Compound	Symmetry	Functional	Result
BaLa$_2$CoO$_5$	Immm	r²SCAN+U	mean Bader basin volume (Ba) 24.7 Å³; mean Bader basin volume (La) 18.2 Å³; mean Bader basin volume (Co) 9.2 Å³; mean Bader basin volume (O) 14.0 Å³
Cu$_{13}$Ge$_3$MoS$_{16}$	P$\bar{4}$3n	r2SCAN	mean Bader basin volume (Cu) 13.3 Å³; mean Bader basin volume (Ge) 13.2 Å³; mean Bader basin volume (Mo) 13.4 Å³; mean Bader basin volume (S) 22.6 Å³
NaAuTe$_2$	P2$_1$/c	r²SCAN+rVV10	mean Bader basin volume (Na) 10.4 Å³; mean Bader basin volume (Au) 25.1 Å³; mean Bader basin volume (Te) 40.3 Å³
RbNdTa$_2$O$_7$	P4/mmm	r2SCAN	mean Bader basin volume (Rb) 27.8 Å³; mean Bader basin volume (Nd) 15.8 Å³; mean Bader basin volume (Ta) 9.4 Å³; mean Bader basin volume (O) 14.9 Å³
Sr3Ni4Sn4	I-43m	r2SCAN	mean Bader basin volume (Sr) 19.7 Å³; mean Bader basin volume (Ni) 16.2 Å³; mean Bader basin volume (Sn) 30.6 Å³
Gd3PuB24	P4/mmm	r2SCAN	mean Bader basin volume (Gd) 16.7 Å³; mean Bader basin volume (Pu) 19.7 Å³; mean Bader basin volume (B) 8.6 Å³
CoGeSe	P2$_1$	r2SCAN	mean Bader basin volume (Ge) 16.4 Å³; mean Bader basin volume (Co) 11.5 Å³; mean Bader basin volume (Se) 19.4 Å³
Ba$_4$CoOs$_2$O$_{12}$	R$\bar{3}$m	r²SCAN+U	mean Bader basin volume (Ba) 21.3 Å³; mean Bader basin volume (Co) 8.9 Å³; mean Bader basin volume (Os) 9.3 Å³; mean Bader basin volume (O) 12.3 Å³
K$_3$OsH$_7$	Fmm2	r2SCAN	mean Bader basin volume (K) 21.2 Å³; mean Bader basin volume (Os) 19.6 Å³; mean Bader basin volume (H) 9.5 Å³
KBrF$_6$	R$\bar{3}$m	r2SCAN	mean Bader basin volume (K) 19.4 Å³; mean Bader basin volume (Br) 9.1 Å³; mean Bader basin volume (F) 15.4 Å³
TiVRh	Cmmm	r2SCAN	mean Bader basin volume (Ti) 9.9 Å³; mean Bader basin volume (V) 12.9 Å³; mean Bader basin volume (Rh) 20.4 Å³
CaMg5	F-43m	r2SCAN	mean Bader basin volume (Ca) 17.3 Å³; mean Bader basin volume (Mg) 20.6 Å³
Na$_2$PuZr$_2$Te$_6$	C2/m	r²SCAN+rVV10	mean Bader basin volume (Na) 9.9 Å³; mean Bader basin volume (Pu) 22.9 Å³; mean Bader basin volume (Zr) 15.6 Å³; mean Bader basin volume (Te) 45.2 Å³
Ba$_8$PtIn$_2$	C2/m	r2SCAN	mean Bader basin volume (Ba) 48.3 Å³; mean Bader basin volume (Pt) 45.8 Å³; mean Bader basin volume (In) 68.2 Å³
Mg$_2$NiZn$_3$	R$\bar{3}$m	r2SCAN	mean Bader basin volume (Mg) 6.3 Å³; mean Bader basin volume (Ni) 19.9 Å³; mean Bader basin volume (Zn) 19.0 Å³
Fe$_3$OF$_5$	P2$_1$	r²SCAN+U	mean Bader basin volume (Fe) 9.2 Å³; mean Bader basin volume (O) 14.2 Å³; mean Bader basin volume (F) 12.9 Å³
La$_4$RuAg	F$\bar{4}$3m	r2SCAN	mean Bader basin volume (La) 28.4 Å³; mean Bader basin volume (Ru) 28.9 Å³; mean Bader basin volume (Ag) 31.4 Å³
VF$_3$	C2/c	r²SCAN+U	mean Bader basin volume (V) 7.8 Å³; mean Bader basin volume (F) 14.1 Å³
PdRh$_2$Te$_4$	C2/m	r2SCAN	mean Bader basin volume (Pd) 17.9 Å³; mean Bader basin volume (Rh) 17.7 Å³; mean Bader basin volume (Te) 26.9 Å³
Y8PdGa2	C2/m	r2SCAN	mean Bader basin volume (Y) 23.1 Å³; mean Bader basin volume (Pd) 39.4 Å³; mean Bader basin volume (Ga) 37.8 Å³
Ba$_8$As$_5$Cl	I$\bar{4}$	r²SCAN+rVV10	mean Bader basin volume (Ba) 29.4 Å³; mean Bader basin volume (As) 43.3 Å³; mean Bader basin volume (Cl) 34.5 Å³
Sc$_3$PtGa$_2$Al$_3$	P$\bar{6}$2m	r2SCAN	mean Bader basin volume (Sc) 11.7 Å³; mean Bader basin volume (Pt) 36.0 Å³; mean Bader basin volume (Ga) 29.0 Å³; mean Bader basin volume (Al) 9.8 Å³
Ba$_2$PaWO$_6$	Fm$\bar{3}$m	r²SCAN+U	mean Bader basin volume (Ba) 23.4 Å³; mean Bader basin volume (Pa) 15.0 Å³; mean Bader basin volume (W) 12.6 Å³; mean Bader basin volume (O) 13.8 Å³
GdSb$_3$O$_9$	P2$_1$/m	r2SCAN	mean Bader basin volume (Gd) 14.1 Å³; mean Bader basin volume (Sb) 9.0 Å³; mean Bader basin volume (O) 13.3 Å³